| crystal | case | method | remark | O 1s core-level binding energy shift relative to the O average in the defect-free film [eV] |
|---|---|---|---|---|
| low-density a-InGaZnO₄ (ρ = 5.53 g/cm³) | O atom (neighbours Ga at 1.83 Å (which has 4 O), Zn at 2.05 Å (5 O), Zn at 2.20 Å (5 O), In at 2.27 Å (6 O); 3.55 Å from the defect) at an O vacancy (charge +2; the missing O was bonded to 1 In, 2 Ga and 1 Zn; nearest metals In at 2.4 Å, Ga at 2.5 Å, Zn at 2.5 Å, Ga at 2.7 Å and Ga at 3.3 Å) | r2SCAN ΔSCF | not checked against measurements; a learned potential made the glass; without the cell's charged background, about 0.2 eV higher per unit of positive charge | 0.09 |